Computed values

When an ordered monolayer of the alcohol C18H38O (R-OH → RO* + H*, R = octadecyl, H* on a surface anion) on bare (001) surface of the monoclinic polymorph of WO3 (molecules packed at 3.69 per nm², 2 to a cell) is calculated with rev-vdW-DF2 (remark: this kind of calculation missed its lab check; protons moved, so the layer isn't quite the equation's product), the monolayer thickness (from the uncoated surface's top atom to the molecules', not counting H) is 14.8 Å.
When the gas-phase reaction SnMe3Br → SnMe3 + Br is calculated with ωB97M(2)//PBE0-D3(BJ), the bond dissociation enthalpy at 298 K is 363.7 kJ/mol.
When the etch reaction 1/2 Al2O3(s) + 3 Hacnac(g) → Al(acnac)3(g) + 1.5 H2O(g) (acnac = 4-iminopent-2-en-2-olate) of bulk solid phase of Al2O3 in R-3c is calculated with RPBE//r²SCAN+rVV10 (remark: only r2SCAN+rVV10 has a lab check's verdict), the overall reaction energy per atom removed is 0.41 eV.
We ran rev-vdW-DF2 on CH3N(C)CH2C adsorbed on Ni(111) (remark: this method missed its lab check) and found that its formation energy (against CH4(g), NH3(g) and H2(g)) is 4.20 eV.
We ran scalar-relativistic ωB97M-V on the Mn + Sb system (two neutral atoms in free space) (state: lowest found, energy reference: free atoms) (remark: not checked against measurements) and found that its interaction energy (1.3 Å apart) is 47.27 eV, its interaction energy (1.4 Å apart) is 31.09 eV, its interaction energy (1.5 Å apart) is 20.52 eV, its interaction energy (1.6 Å apart) is 13.44 eV, its interaction energy (1.8 Å apart) is 5.238 eV and its interaction energy (2 Å apart) is 1.606 eV.
We ran r2SCAN on a substitutional aluminum atom neighboring interstitial carbon in diamond cubic silicon in Fd-3m (charge 0, C2v symmetry, local vibrational mode: the 2nd highest of 3, shared by the defect's C and Al) and found that its share of the mode's kinetic energy (on the defect's C) is 0.71, its share of the mode's kinetic energy (on the defect's Al) is 0.27 and its angle of the motion from a ⟨100⟩ direction (for the defect's C) is 0 degrees.
When an O atom (bonded to 2 In and 2 Zn; 3.48 Å from the defect) at interstitial H (charge -1; as H on metal; nearest metals Zn at 1.8 Å, In at 1.9 Å, Zn at 2.5 Å, In at 3.4 Å and Zn at 3.5 Å) in non-crystalline InGaZnO4 formed by cooling at 3 kelvin per picosecond is calculated with HSE06 on r²SCAN geometries (remark: such values missed their lab check; a learned potential made the glass; usually not the lowest form at this charge; includes a lasting rearrangement of the glass), the quadrupole coupling C_Q of ¹⁷O is 1.97 MHz.
When a Cl atom (in Cl2HfO; bonded to Hf; accepting an H bond from O; one of 2 alike) of the adsorbed product of the step O-HfCl3* + O → O-HfOCl2* + Cl (earlier: HfCl4 binds at O-H and loses Cl as HCl) on silanol-terminated SiO2 (α-cristobalite, (101) face) with 4.9 single ≡Si–OH sites per nm² (0.61 nm⁻² coverage) is calculated with r²SCAN on r²SCAN+rVV10 geometries (remark: the product may have lower forms), the Bader charge of Cl (ground state) is -0.65 e, the Bader charge of Cl (with the core hole, counting its charge) is 0.09 e, the adsorbate's gain of Bader electrons with the core hole (which overstates the charge transfer) is 0.17 and the range of the initial-state Cl 2p3/2 shifts over the like atoms (highest less lowest) is 0.15 eV.
We ran r2SCAN on L12 Pt3Zn in Pm-3m (r2SCAN structure) and found that its product ρλ of resistivity and mean free path (constant mean free path) is 6.69 ×10⁻¹⁶ Ω m².
We ran r²SCAN+rVV10 on a metal–ferroelectric–metal stack (Pca2_1 Hf0.5Zr0.5O2 (001) film, TaN (001) electrodes, short-circuited) (single-domain ordered-alloy slab with 8 cation planes, rock-salt-structured TaN strained to match it, abrupt contacts, P = 0 for cubic fluorite) (remark: not checked against measurements) and found that its lower principal strain of the electrode to fit the film (positive if tensile) is 2.6 % and its higher principal strain of the electrode to fit the film (positive if tensile) is 6.9 %.
We ran rev-vdW-DF2 on CH3CH2CH2C* → CH3CH2CHC* + H* on Ir(111) (remark: this method missed its lab check) and found that its activation barrier from the adsorbed reactant is 0.72 eV.
We ran PBEsol ΔSCF on r²SCAN+rVV10 geometries on an N atom (in C6H19N2Si, which has no bond to the surface; bonded to 2 C and Si) of reacted SiMe2(NMe2)2 (turned into C6H19N2Si (with H from the slab, with no bond to the surface)) on (0001) surface of ruthenium with every fcc hollow occupied by one hydrogen atom (0.99 nm⁻² coverage) (remark: not checked against measurements; other products may be lower; the hole is probably overscreened in this small cell; a charge-transfer final state, so the main line may lie higher) and found that its core-level N 1s binding-energy shift (relative to N bonded to 2 C and Si in gaseous SiMe2(NMe2)2, after adding the adsorbate-free surface's work function) is 1.60 eV.
When the reaction MoCl5 → MoCl4* + Cl* on clean TiC(100) (supercell area of 1.21 nm²) is calculated with optB88-vdW//r²SCAN+rVV10 (remark: not checked against measurements), the reaction energy (from the separated reactants to the adsorbed products) is -4.45 eV.
When the second intermediate in the aqueous cleavage of the Si-Si bond of SiH2(SiH3)-SiH3 (a cluster model of silicon) by HF2⁻ (3 further explicit waters, etchant at 1 mol/L, associative path; at this point: with the bond broken and a new group on the center) is calculated with ωB97M-V/SMD//B3LYP-D4, the intrinsic atomic orbital charge on the central Si is 0.89 e, the intrinsic atomic orbital charge on the leaving Si is -0.28 e and the Si-F Wiberg bond order (new bond) is 0.55.
We ran r²SCAN with semicore states on an O atom (bonded to 3 In and 1 Zn at 2.00 to 2.22 Å) in amorphous InGaZnO_x (In/Ga/Zn molar ratio 2/2/1) (defect-free quenched configuration #7) (remark: such values missed their lab check; a learned potential made the glass) and found that its quadrupole coupling C_Q of ¹⁷O is -1.82 MHz.
We ran ωB97X-D3(BJ) on the transition state of the gas-phase protolysis Mo(CH2CHCH2)Cp(CO)2 + N2H4 → Mo(CH2CHCH2)(NH2NH)(CO)2 + CpH (singlet path) and found that its H-C distance (forming bond) is 1.34 Å and its H-C Mayer bond order (forming bond) is 0.56.
We ran ωB97M(2)//PBE0-D3(BJ) on the gas-phase reaction Si5H12 + HF → Si(SiH3)3F + SiH4 (remark: not checked against measurements; the barrier from the reactants' complex may be much higher) and found that its activation enthalpy at 298 K (one step, from separated reactants) is 169.9 kJ/mol.
When the gas-phase dissociative ionization e⁻ + BH(NHMe)2 → BH(NHMe)⁺ + NHMe + 2 e⁻ is calculated with PBE0-D3(BJ)//ωB97X-D3(BJ) (remark: not checked against measurements), the thermochemical threshold energy at 0 K is 11.85 eV.
When the homogeneous gas reaction GeCl4 + SiF2 → GeCl3SiClF2 (bond insertion) is calculated with ωB97M-V//ωB97X-D3(BJ), the Eckart tunneling factor at the highest transition state (100 °C) is 1, the Eckart tunneling factor at the highest transition state (200 °C) is 1, the Eckart tunneling factor at the highest transition state (300 °C) is 1 and the Eckart tunneling factor at the highest transition state (400 °C) is 1.
When the intrinsic stacking fault on (111) in AlAs in F-43m (under 3% tensile strain along the plane's normal, counting the work against that constant stress) is calculated with PBEsol on r²SCAN geometries (remark: not checked against measurements), the fault energy is 11.2 mJ/m².
When a substrate-free layer, 0.84 nm thick, parallel to the (110) plane of cubic rhodium aluminide in Pm-3m (4 ML, T = 300 K, I ∥ [1-10]) is calculated with r2SCAN (remark: not checked against measurements), the ballistic conductance per width is 4.81 G₀/nm, the ballistic conductance per cross-sectional area is 0.443 ×10¹⁵ S/m², the ratio to the bulk's ballistic conductance per area is 1.08 and the ratio to the bulk's conductivity (at the same constant relaxation time) is 0.843.
We ran harmonic transition-state theory on rev-vdW-DF2 on N2H4* → NH2NH* + H* on Mo(321) (remark: this method missed its lab check on barriers) and found that its log10 of the forward rate constant in s⁻¹ (200 °C) is 8.3, its log10 of the forward rate constant in s⁻¹ (300 °C) is 9.1, its log10 of the forward rate constant in s⁻¹ (400 °C) is 9.6, its log10 of the backward rate constant in s⁻¹ (300 °C, per site at unit coverages) is -1.5 and its log10 of the reaction probability per collision from the gas (300 °C) is 0.0.
When the reaction Zr-O + HCl → Zr-Cl + H-O of one molecule with one Zr-O bond in amorphous ZrO2 (lowest found in a search over such bonds) is calculated with r²SCAN on r²SCAN+rVV10 geometries (remark: the same calculation in r2SCAN+rVV10 missed its lab check on reaction energies; a learned potential made the glass; the search is unsure in glasses with a metal; includes a lasting rearrangement of the glass), the reaction energy (from the free gas and the empty glass, negative if favourable) is -0.30 eV.
When tellurium on the oxygen site in monoclinic hafnia in P21/c (O site with 3 Hf ligands, mean bond length 2.08 Å, net spin moment 1 μB when the charge is +3 and 0 μB when it is +2, metastable geometry at charge +3) is calculated with DD-r²SCAN (remark: it has rearranged away from the named sites; one charge is never the lowest (negative U)), the transition level above valence band (+3/+2) is 2.29 eV and the transition level below conduction band (+3/+2) is 4.29 eV.